First-principles data

formula & case & method & remark & O 1s XPS binding energy shift (initial-state approximation) referenced to the mean of all O sites in the defect-free film [eV] & change in the atom's initial-state O 1s binding energy on introducing the defect [eV] \\
\hline
amorphous InGaZnO4 of low density (4.75 g/cm³) & O atom (bonded to 1 In, 1 Ga and 1 Zn; to 2 In, 1 Ga and 1 Zn without the defect; 2.78 Å from the defect) at interstitial H (charge -1; as a hydroxyl; nearest metals Zn at 2.4 Å, In at 2.5 Å, Zn at 2.5 Å, Zn at 2.9 Å and Ga at 3.1 Å) & r2SCAN & not checked against measurements; a learned potential made the glass; metals trap two of the electrons, and in HSE06 such forms are almost never as stable as charge +1; without the cell's charged background, about 0.2 eV higher per unit of positive charge; with the core hole its sign may differ & -0.38 & -0.57 \\